Simulation summary

[HSE06+D3(BJ)] C2N2Se3 in Pnma, no. 62: calculated direct band gap = 2.996 eV